Relaxed structures from a DFT study of B on Si's site at the Si core of the Lomer edge dislocation in SiC (F-43m)

They can include metastable forms and reference structures, such as a clean host or a free molecule. Learned potentials proposed many of the starting structures, and made any amorphous part.

The defect in the dipole's cell (BC280Si279, charge +1, net moment 0.2 μB), relaxed in r2SCAN:
560
Lattice="15.3561 -15.482 -1.5404 15.3562 15.482 1.5401 0 0 12.3218" pbc="T T T"
Si 15.3 -13.825 0
C 13.907 -12.653 0
C 16.954 -12.731 -0.001
Si 18.835 -9.462 -0.008
Si 15.747 -9.4 -0.001
Si 12.737 -9.316 0
Si 9.73 -9.203 0
C 20.439 -8.373 -0.005
C 14.277 -8.263 -0.001
C 17.319 -8.317 -0.004
C 8.19 -8.187 0
C 11.27 -8.201 0
Si 6.648 -5.152 0
Si 9.723 -5.149 0
Si 12.733 -5.063 -0.001
Si 15.735 -4.991 -0.001
Si 18.826 -4.957 -0.001
Si 21.968 -4.889 -0.001
Si 25.12 -4.886 0.001
C 8.186 -4.164 -0.001
C 5.173 -4.055 0.002
C 11.195 -4.044 -0.003
C 14.168 -3.903 -0.001
C 17.22 -3.864 -0.001
C 20.343 -3.797 -0.001
C 26.743 -3.795 0.001
C 23.543 -3.699 0
Si 6.993 -0.991 -0.044
Si 9.323 -0.998 -0.012
Si 4.12 -0.709 -0.001
Si 12.207 -0.669 0
Si 1.093 -0.597 0.004
Si 15.26 -0.583 0
Si 18.362 -0.519 -0.001
Si 28.717 -0.521 0.001
Si 21.553 -0.369 -0.001
Si 25.532 -0.368 0
C 15.057 -14.909 1.541
Si 14.07 -11.564 1.541
Si 17.117 -11.637 1.54
C 18.757 -10.571 1.539
C 15.66 -10.491 1.54
C 12.674 -10.371 1.541
Si 8.188 -7.174 1.54
Si 11.271 -7.179 1.54
Si 14.287 -7.194 1.539
Si 17.329 -7.202 1.538
Si 20.439 -7.219 1.538
Si 23.545 -7.218 1.54
C 6.643 -6.167 1.541
C 9.734 -6.164 1.54
C 12.778 -6.111 1.539
C 15.791 -6.085 1.538
C 18.872 -6.085 1.538
C 21.99 -6.046 1.539
Si 8.177 -3.144 1.527
Si 5.247 -3.005 1.536
Si 11.117 -2.998 1.534
Si 14.043 -2.819 1.54
Si 17.102 -2.763 1.54
Si 20.26 -2.673 1.54
Si 26.825 -2.671 1.541
Si 23.543 -2.544 1.54
C 6.758 -2.011 1.516
C 9.596 -2.019 1.526
C 3.908 -1.768 1.545
C 12.45 -1.75 1.539
C 15.472 -1.669 1.54
C 18.565 -1.614 1.54
C 28.517 -1.616 1.541
C 21.773 -1.484 1.54
C 25.31 -1.483 1.541
Si 6.18 1.422 1.477
Si 10.155 1.444 1.534
Si 3.022 1.584 1.539
Si 13.34 1.601 1.539
Si 16.426 1.662 1.539
Si 19.444 1.756 1.539
Si 27.643 1.756 1.541
Si 22.257 2.083 1.539
Si 24.833 2.083 1.541
C 8.215 2.403 1.521
C 4.753 2.644 1.541
C 11.615 2.66 1.539
C 14.778 2.759 1.54
C 17.825 2.83 1.54
C 20.707 3.049 1.54
C 26.383 3.049 1.54
C 23.545 3.323 1.54
Si 6.63 5.921 1.533
Si 12.917 6.047 1.544
Si 15.992 6.089 1.541
Si 18.999 6.167 1.54
Si 22.005 6.28 1.54
C 8.194 7.099 1.539
C 11.315 7.138 1.546
C 14.428 7.182 1.543
C 17.462 7.222 1.542
C 20.466 7.281 1.541
Si 18.993 10.413 1.542
Si 12.908 10.532 1.542
Si 15.993 10.49 1.543
C 14.509 11.618 1.542
C 17.556 11.569 1.544
Si 9.776 5.959 1.55
Si 15.307 -13.823 3.081
C 13.91 -12.653 3.081
C 16.961 -12.73 3.081
Si 18.827 -9.452 3.08
Si 15.745 -9.399 3.08
Si 12.736 -9.315 3.081
Si 9.729 -9.202 3.081
C 20.434 -8.367 3.08
C 14.275 -8.262 3.08
C 17.314 -8.311 3.08
C 8.189 -8.187 3.081
C 11.269 -8.199 3.081
Si 6.65 -5.147 3.078
Si 9.721 -5.143 3.077
Si 12.732 -5.063 3.078
Si 15.735 -4.993 3.08
Si 18.826 -4.959 3.08
Si 21.968 -4.89 3.08
Si 25.12 -4.886 3.081
C 8.183 -4.15 3.073
C 5.178 -4.047 3.079
C 11.195 -4.042 3.076
C 14.168 -3.903 3.08
C 17.22 -3.865 3.08
C 20.342 -3.798 3.08
C 26.744 -3.795 3.081
C 23.543 -3.699 3.08
Si 7.031 -1.027 3.071
Si 9.334 -1.022 3.077
Si 4.166 -0.68 3.078
Si 12.2 -0.669 3.079
Si 1.114 -0.588 3.081
Si 15.254 -0.582 3.08
Si 18.36 -0.519 3.08
Si 28.725 -0.519 3.081
Si 21.552 -0.369 3.08
Si 25.535 -0.368 3.081
C 5.885 0.381 3.058
C 10.485 0.387 3.078
C 2.785 0.509 3.081
C 13.585 0.519 3.08
C 16.672 0.577 3.08
C 19.766 0.672 3.08
C 27.321 0.672 3.081
C 22.727 1.067 3.08
C 24.361 1.068 3.081
Si 8.191 3.566 3.074
Si 4.902 3.749 3.079
Si 11.478 3.764 3.08
Si 14.616 3.853 3.08
Si 17.663 3.919 3.08
Si 20.613 4.101 3.08
Si 26.478 4.101 3.081
Si 23.545 4.288 3.08
C 6.598 4.765 3.077
C 9.787 4.78 3.079
C 12.981 4.923 3.081
C 16.075 4.995 3.081
C 19.061 5.111 3.081
C 22.017 5.273 3.08
C 25.074 5.273 3.081
Si 11.302 8.28 3.084
Si 14.409 8.291 3.083
Si 17.446 8.29 3.082
Si 20.461 8.303 3.081
C 9.743 9.44 3.081
C 12.866 9.408 3.084
C 15.944 9.4 3.083
C 18.955 9.368 3.083
Si 14.624 12.718 3.083
Si 17.675 12.653 3.084
C 16.249 13.803 3.084
C 15.057 -14.909 4.621
Si 14.07 -11.565 4.621
Si 17.117 -11.637 4.622
C 18.757 -10.571 4.622
C 15.66 -10.491 4.621
C 12.675 -10.372 4.62
Si 8.188 -7.172 4.62
Si 11.269 -7.175 4.62
Si 14.286 -7.193 4.621
Si 17.329 -7.202 4.622
Si 20.439 -7.219 4.623
Si 23.545 -7.218 4.621
C 6.644 -6.162 4.62
C 9.731 -6.157 4.62
C 12.776 -6.109 4.62
C 15.791 -6.085 4.621
C 18.871 -6.085 4.622
C 21.99 -6.046 4.621
Si 8.184 -3.154 4.62
Si 5.249 -3.007 4.621
Si 11.122 -3.003 4.62
Si 14.043 -2.819 4.62
Si 17.101 -2.763 4.62
Si 20.26 -2.673 4.62
Si 26.827 -2.671 4.621
Si 23.544 -2.544 4.621
C 6.766 -2.03 4.62
C 9.603 -2.03 4.62
C 3.923 -1.756 4.621
C 12.45 -1.75 4.62
C 15.47 -1.669 4.62
C 18.564 -1.614 4.62
C 28.522 -1.614 4.621
C 21.773 -1.483 4.62
C 25.312 -1.483 4.621
Si 6.227 1.434 4.621
Si 10.145 1.442 4.62
Si 3.039 1.592 4.621
Si 13.332 1.601 4.62
Si 16.422 1.662 4.62
Si 19.443 1.756 4.62
Si 27.645 1.757 4.621
Si 22.257 2.083 4.62
Si 24.833 2.083 4.621
C 8.195 2.403 4.62
C 4.771 2.648 4.621
C 11.605 2.658 4.62
C 14.772 2.758 4.62
C 17.823 2.83 4.62
C 20.706 3.048 4.62
C 26.384 3.049 4.621
C 23.545 3.322 4.62
Si 6.624 5.93 4.621
Si 9.758 5.939 4.621
Si 12.909 6.041 4.621
Si 15.989 6.088 4.621
Si 18.998 6.167 4.621
Si 22.005 6.28 4.621
C 8.189 7.099 4.621
C 11.303 7.127 4.621
C 14.422 7.178 4.621
C 17.46 7.22 4.622
C 20.465 7.281 4.621
Si 18.998 10.417 4.62
Si 12.91 10.533 4.622
Si 15.997 10.493 4.622
C 14.512 11.62 4.622
C 17.562 11.575 4.624
Si 15.3 -13.825 6.162
C 13.907 -12.653 6.161
C 16.954 -12.731 6.162
Si 18.835 -9.462 6.168
Si 15.747 -9.399 6.161
Si 12.736 -9.315 6.16
Si 9.729 -9.202 6.16
C 20.439 -8.373 6.166
C 14.276 -8.262 6.16
C 17.319 -8.317 6.164
C 8.19 -8.186 6.16
C 11.269 -8.199 6.16
Si 6.65 -5.147 6.162
Si 9.721 -5.143 6.164
Si 12.732 -5.063 6.162
Si 15.735 -4.991 6.161
Si 18.826 -4.957 6.161
Si 21.969 -4.889 6.161
Si 25.121 -4.886 6.16
C 8.183 -4.15 6.168
C 5.178 -4.047 6.163
C 11.195 -4.042 6.164
C 14.168 -3.903 6.16
C 17.22 -3.864 6.16
C 20.343 -3.797 6.16
C 26.745 -3.795 6.161
C 23.543 -3.699 6.161
Si 7.031 -1.027 6.17
Si 9.334 -1.022 6.164
Si 4.166 -0.68 6.164
Si 12.2 -0.669 6.161
Si 1.114 -0.588 6.161
Si 15.254 -0.582 6.16
Si 18.36 -0.519 6.16
Si 28.725 -0.519 6.161
Si 21.553 -0.369 6.16
Si 25.535 -0.368 6.161
C 5.885 0.381 6.184
C 10.485 0.387 6.162
C 2.785 0.509 6.161
C 13.585 0.519 6.16
C 16.672 0.577 6.16
C 19.766 0.672 6.16
C 27.321 0.671 6.161
C 22.728 1.067 6.16
C 24.361 1.068 6.161
Si 8.191 3.566 6.167
Si 4.902 3.749 6.163
Si 11.478 3.764 6.161
Si 14.616 3.852 6.16
Si 17.663 3.919 6.16
Si 20.613 4.1 6.16
Si 26.478 4.101 6.161
Si 23.545 4.288 6.161
C 6.597 4.765 6.164
C 9.787 4.78 6.162
C 12.981 4.923 6.161
C 16.075 4.994 6.161
C 19.061 5.11 6.161
C 22.017 5.273 6.16
C 25.074 5.273 6.161
Si 11.302 8.28 6.158
Si 14.41 8.291 6.16
Si 17.448 8.291 6.16
Si 20.463 8.305 6.16
C 9.743 9.44 6.161
C 12.867 9.408 6.159
C 15.945 9.4 6.161
C 18.958 9.371 6.161
Si 14.629 12.721 6.161
Si 17.685 12.66 6.161
C 16.259 13.809 6.162
C 15.041 -14.913 7.701
Si 14.069 -11.565 7.701
Si 17.117 -11.641 7.703
C 18.772 -10.591 7.713
C 15.662 -10.492 7.701
C 12.675 -10.371 7.7
Si 8.188 -7.174 7.7
Si 11.271 -7.179 7.701
Si 14.288 -7.194 7.701
Si 17.33 -7.201 7.702
Si 20.441 -7.219 7.703
Si 23.549 -7.217 7.701
C 6.643 -6.166 7.7
C 9.735 -6.164 7.7
C 12.778 -6.111 7.701
C 15.792 -6.085 7.701
C 18.873 -6.085 7.701
C 21.992 -6.046 7.701
Si 8.177 -3.144 7.714
Si 5.247 -3.006 7.706
Si 11.117 -2.998 7.706
Si 14.043 -2.819 7.7
Si 17.102 -2.763 7.7
Si 20.26 -2.673 7.7
Si 26.826 -2.672 7.701
Si 23.544 -2.544 7.701
C 6.758 -2.012 7.726
C 9.596 -2.019 7.714
C 3.908 -1.768 7.697
C 12.45 -1.75 7.701
C 15.471 -1.669 7.7
C 18.565 -1.614 7.7
C 28.517 -1.616 7.701
C 21.774 -1.483 7.7
C 25.311 -1.483 7.701
Si 10.155 1.444 7.707
Si 3.022 1.584 7.704
Si 13.34 1.601 7.702
Si 16.426 1.662 7.701
Si 19.444 1.756 7.7
Si 27.643 1.756 7.702
Si 22.257 2.083 7.7
Si 24.833 2.083 7.702
C 8.215 2.403 7.72
C 4.753 2.643 7.701
C 11.616 2.66 7.702
C 14.778 2.759 7.701
C 17.826 2.83 7.701
C 20.707 3.049 7.701
C 26.383 3.049 7.701
C 23.545 3.323 7.701
Si 6.63 5.921 7.708
Si 9.776 5.959 7.691
Si 12.917 6.046 7.697
Si 15.993 6.089 7.7
Si 19 6.167 7.7
Si 22.006 6.28 7.7
C 8.194 7.099 7.702
C 11.315 7.137 7.695
C 14.428 7.181 7.699
C 17.463 7.221 7.7
C 20.467 7.282 7.7
Si 18.998 10.417 7.702
Si 12.91 10.532 7.7
Si 15.997 10.492 7.7
C 14.512 11.619 7.7
C 17.562 11.574 7.699
Si 6.18 1.422 7.764
Si 15.286 -13.83 9.242
C 13.901 -12.653 9.241
C 16.934 -12.732 9.241
Si 18.836 -9.461 9.241
Si 15.748 -9.399 9.241
Si 12.737 -9.316 9.241
Si 9.73 -9.203 9.241
C 20.441 -8.372 9.241
C 14.277 -8.263 9.241
C 17.32 -8.315 9.241
C 8.19 -8.187 9.241
C 11.271 -8.201 9.241
Si 6.648 -5.152 9.241
Si 9.723 -5.149 9.241
Si 12.733 -5.063 9.241
Si 15.735 -4.991 9.241
Si 18.826 -4.957 9.241
Si 21.969 -4.889 9.241
Si 25.121 -4.886 9.241
C 8.186 -4.164 9.242
C 5.173 -4.055 9.24
C 11.195 -4.044 9.243
C 14.168 -3.903 9.241
C 17.22 -3.864 9.24
C 20.343 -3.797 9.241
C 26.744 -3.795 9.241
C 23.543 -3.699 9.241
Si 4.12 -0.709 9.243
Si 12.207 -0.669 9.24
Si 1.093 -0.597 9.239
Si 15.259 -0.582 9.24
Si 18.362 -0.519 9.24
Si 28.717 -0.521 9.242
Si 21.553 -0.369 9.24
Si 25.532 -0.369 9.242
C 10.509 0.389 9.246
C 2.745 0.489 9.238
C 13.598 0.517 9.241
C 16.678 0.576 9.241
C 19.769 0.671 9.241
C 27.314 0.671 9.241
C 22.728 1.067 9.241
C 24.36 1.068 9.241
Si 8.272 3.601 9.224
Si 11.512 3.773 9.239
Si 14.63 3.854 9.241
Si 17.669 3.92 9.241
Si 20.616 4.101 9.24
Si 26.478 4.101 9.241
Si 23.546 4.288 9.241
C 9.834 4.818 9.228
C 13.002 4.933 9.238
C 16.085 4.997 9.24
C 19.065 5.112 9.241
C 22.018 5.274 9.24
C 25.075 5.274 9.241
Si 11.305 8.281 9.239
Si 14.411 8.291 9.24
Si 17.448 8.29 9.24
Si 20.462 8.303 9.24
C 9.746 9.441 9.241
C 12.868 9.408 9.24
C 15.945 9.4 9.24
C 18.956 9.368 9.24
Si 14.624 12.718 9.24
Si 17.675 12.652 9.239
C 16.249 13.803 9.239
Si 6.993 -0.992 9.285
Si 9.323 -0.998 9.253
Si 4.91 3.697 9.259
C 6.619 4.742 9.256
C 5.784 0.392 9.356
C 15.041 -14.913 10.783
Si 14.069 -11.565 10.782
Si 17.117 -11.641 10.78
C 18.772 -10.591 10.77
C 15.662 -10.492 10.781
C 12.675 -10.371 10.782
Si 8.188 -7.175 10.782
Si 11.272 -7.179 10.781
Si 14.288 -7.194 10.781
Si 17.33 -7.201 10.78
Si 20.441 -7.219 10.779
Si 23.549 -7.217 10.781
C 6.642 -6.168 10.782
C 9.735 -6.166 10.781
C 12.778 -6.111 10.781
C 15.792 -6.085 10.78
C 18.873 -6.085 10.78
C 21.992 -6.046 10.781
Si 8.182 -3.161 10.781
Si 5.237 -3.018 10.782
Si 11.117 -2.998 10.781
Si 14.043 -2.819 10.781
Si 17.102 -2.763 10.781
Si 20.26 -2.673 10.781
Si 26.824 -2.672 10.782
Si 23.543 -2.544 10.781
C 6.759 -2.052 10.781
C 9.593 -2.024 10.781
C 3.893 -1.783 10.782
C 12.451 -1.75 10.781
C 15.472 -1.669 10.781
C 18.566 -1.614 10.781
C 28.514 -1.617 10.782
C 21.774 -1.483 10.781
C 25.309 -1.484 10.782
B 5.581 1.162 10.781
Si 10.266 1.478 10.781
Si 2.968 1.556 10.782
Si 13.375 1.606 10.781
Si 16.438 1.662 10.781
Si 19.449 1.756 10.781
Si 27.639 1.755 10.782
Si 22.259 2.083 10.781
Si 24.832 2.083 10.782
C 4.761 2.527 10.782
C 8.684 2.613 10.781
C 11.705 2.672 10.782
C 14.806 2.761 10.781
C 17.835 2.831 10.781
C 20.71 3.049 10.781
C 26.381 3.05 10.781
C 23.545 3.323 10.781
Si 6.637 5.921 10.782
Si 9.781 5.96 10.782
Si 12.922 6.047 10.781
Si 15.995 6.089 10.781
Si 19 6.167 10.781
Si 22.006 6.28 10.781
C 8.198 7.1 10.782
C 11.318 7.137 10.782
C 14.431 7.183 10.782
C 17.463 7.222 10.781
C 20.466 7.281 10.781
Si 18.993 10.412 10.78
Si 12.909 10.531 10.782
Si 15.993 10.49 10.78
C 14.509 11.618 10.781
C 17.556 11.569 10.779
C 5.784 0.393 12.207
C 10.509 0.389 12.317
C 2.745 0.489 12.327
C 13.598 0.517 12.321
C 16.678 0.576 12.321
C 19.769 0.671 12.321
C 27.314 0.671 12.322
C 22.727 1.068 12.321
C 24.36 1.068 12.322
Si 8.272 3.601 12.338
Si 4.91 3.697 12.305
Si 11.512 3.773 12.324
Si 14.63 3.854 12.322
Si 17.669 3.92 12.321
Si 20.616 4.101 12.321
Si 26.478 4.101 12.322
Si 23.546 4.288 12.322
C 6.619 4.742 12.307
C 9.834 4.818 12.335
C 13.002 4.933 12.325
C 16.084 4.997 12.323
C 19.064 5.112 12.322
C 22.018 5.274 12.322
C 25.075 5.274 12.322
Si 11.305 8.281 12.324
Si 14.411 8.291 12.323
Si 17.447 8.29 12.322
Si 20.461 8.302 12.322
C 9.745 9.441 12.322
C 12.868 9.408 12.323
C 15.944 9.4 12.323
C 18.955 9.368 12.322
Si 17.666 12.645 12.322
Si 14.621 12.717 12.323
C 16.244 13.801 12.322
